First-principles data

Nb4AlSiC2 (P-6m2) by MACE-MPA-0 (machine-learned potential) → B0 174 GPa